crystal & case & theory & remark & result \\
\hline
wurtzite AlN & pair made of Al-site Zn and a vacancy on the N sublattice, charge 0 & DFT-r2SCAN & the vacancy's electrons may be shared out unevenly & Bader charge of Al (mean over 2 atoms 3.3 Å from the defect's centre) 2.41 e; Bader charge of N (mean over 2 atoms 3.6 Å from the defect's centre) -2.42 e; Bader charge of N (one atom 3.9 Å from the defect's centre) -2.41 e \\
sapphire (Al$_{2}$O$_{3}$) & pair made of Al-site C and an O self-interstitial, charge +1 & DFT-r2SCAN & - & Bader charge of Al (one atom 2.7 Å from the defect's centre) 2.51 e; Bader charge of Al (one atom 2.9 Å from the defect's centre) 2.50 e; Bader charge of Al (mean over 2 atoms 3.0 Å from the defect's centre) 2.51 e; Bader charge of Al (one atom 3.3 Å from the defect's centre) 2.51 e; Bader charge of O (one atom 3.3 Å from the defect's centre) -1.66 e; Bader charge of O (one atom 3.4 Å from the defect's centre) -1.67 e \\